DFT results

| Formula | Space group | Case | Theory | Remark | Result |
|---|---|---|---|---|---|
| Ag2 Ba1 Si2 | I4/mmm, No. 139 | (110) in-plane biaxial strain of +2% | r2SCAN | - | strain normal to the (110) plane -1.398 % |
| Ge2 Mo3 Si1 Ti3 | P-62m, No. 189 | - | PET-MAD-S 1.6 (machine-learned potential) | - | elastic constant C44 86.17 GPa; Poisson's ratio (Hill average) 0.301; longitudinal speed of sound in a polycrystal 6.115 km/s; transverse speed of sound in a polycrystal 3.264 km/s; elastic Debye temperature 435.9 K |
| Co1 Ni1 V10 | C2/m, No. 12 | - | r2SCAN+rVV10 | - | density of states within about 0.4 eV of the Fermi level 1.125 states/eV per atom |
| B2 Mg1 S3 Se1 | Cm, No. 8 | (100) in-plane biaxial strain of +1.5% | r2SCAN | - | volume 18.7 Å³ per atom |
| Hf1 O6 Sn1 Ti1 | P312, No. 149 | - | revTPSS | - | volume 11.6 Å³ per atom |
| CuCNS | P63mc | - | LDA | - | mean electronic relative permittivity 4.936; long-wavelength refractive index (mean over directions) 2.222; birefringence (extraordinary less ordinary index) 0.551 |
| Co5 Cr1 | P4/mmm, No. 123 | - | MS-B86bl | - | net moment 1.34 μB per atom |
| Ga2 N7 Sc2 Y3 | R-3m, No. 166 | - | HSE06 | - | calculated smallest direct gap 2.026 eV |
| Y2GeBr2 | C2/m | - | r2SCAN+D3(BJ) | - | lattice constant a 7.130 Å; lattice constant b 4.120 Å; lattice constant c 9.815 Å; density 4.726 g/cm³; mean distance to the nearest neighbour 2.895 Å; mean distance from Br to its 3 nearest neighbours 2.951 Å |
| Mg2 S1 Se2 Zn1 | Imm2, No. 44 | - | PET-OMat-S+D3(BJ) (machine-learned potential) | - | volume 23.5 Å³ per atom |
| TiCr5 | C2/m | -1.6% biaxial strain in the (010) plane | MACE-MPA-0 (machine-learned potential) | without LO-TO splitting | top optical phonon 301 cm⁻¹ |
| Al1 Cd1 Ga1 S1 Se3 | P1, No. 1 | - | r2SCAN | - | static permittivity 8.8 |
| Mo1 Re2 S3 Se2 Te1 | Cm, No. 8 | - | HSEsol | - | calculated band gap 0.68 eV |
| Cl4 Ga1 O1 Ta1 | C2, No. 5 | - | LDA | doubtful: it includes the strain energy of another functional's geometry | energy of formation -1.68 eV per atom |
| TiHfGa6 | P4/mmm | - | PBEsol | doubtful | density of states within about 0.2 eV of the Fermi level 0.531 states/eV per atom |
| K2 Pb1 Te4 Ti1 | P2/m, No. 10 | - | r2SCAN | - | density 5.114 g/cm³; mean distance to the nearest neighbour 3.055 Å; lattice constant a 7.833 Å; lattice constant b 4.333 Å; lattice constant c 8.412 Å; β of the conventional cell 106.3 ° |